DFT results

At the r2SCAN meta-GGA level, Sn4Ge3 (C2/m) (remark: doubtful) shows a density of states within about 0.2 eV of the Fermi level of 0.441 states/eV per atom.
According to DFT-LDA, HgI (#186) (remark: doubtful) has a density of states within about 0.2 eV of the Fermi level of 0.441 states/eV per atom and a mean Fermi velocity of 3.399 10⁵ m/s.
At the DFT-LDA level, Ag₂CoCu (#160) shows a density of states within about 0.2 eV of the Fermi level of 0.789 states/eV per atom, a mean Fermi velocity of 3.924 10⁵ m/s, a spin polarisation near the Fermi level of -60.74 % and a largest spin moment on one atom of 1.543 μB.
According to DFT (PBE), Cu (Fm-3m) has a density of states within about 0.2 eV of the Fermi level of 0.305 states/eV per atom, a mean Fermi velocity of 10.89 10⁵ m/s, a shear modulus (Hill average) of 50.28 GPa, a Young's modulus (Hill average) of 134.6 GPa, an elastic constant C11 of 173.3 GPa and an elastic constant C12 of 121.1 GPa. As measured, it has a shear modulus of 48.3 GPa (293 K, 99.9% purity), a Young's modulus of 117 GPa (bulk material), a C11 of 168 GPa (fcc, single crystal, 298 K) and a C12 of 123 GPa (fcc, single crystal, 298 K).
At the DFT (PBE) level, PtCoNi6 (R-3m) shows a density of states within about 0.2 eV of the Fermi level of 1.478 states/eV per atom, a spin polarisation near the Fermi level of -61.40 % and a largest spin moment on one atom of 1.925 μB.
According to DFT-LDA, ordered Ge₀.₂Sn₀.₈C (#160) has a density of states within about 0.2 eV of the Fermi level of 0.341 states/eV per atom.
At the r2SCAN meta-GGA level, CoCuInPd (#216) shows a density of states within about 0.2 eV of the Fermi level of 0.469 states/eV per atom, a mean Fermi velocity of 7.413 10⁵ m/s, a spin polarisation near the Fermi level of -36.31 % and a largest spin moment on one atom of 1.822 μB.
At the DFT (PBEsol) level, B₂CoV (#119) (5 GPa) shows a density of states within about 0.2 eV of the Fermi level of 0.489 states/eV per atom.
At the DFT-LDA level, MoSSe₃Ta (#156) (+1% (0001) biaxial strain, out-of-plane dimension fixed) shows a density of states within about 0.2 eV of the Fermi level of 0.452 states/eV per atom.
At the DFT (PBEsol) level, LaRu3Si2 (P6/mmm) (-1.5% uniaxial strain along [0001]) shows a density of states within about 0.2 eV of the Fermi level of 0.882 states/eV per atom.
According to DFT (PBEsol), Li₂PbSi (#194) (1 GPa) (remark: doubtful) has a density of states within about 0.2 eV of the Fermi level of 0.355 states/eV per atom.
At the r2SCAN meta-GGA level, VZr₂ (#187) (at the lattice parameters of Ti₂V) shows a density of states within about 0.2 eV of the Fermi level of 1.001 states/eV per atom and a mean Fermi velocity of 3.280 10⁵ m/s.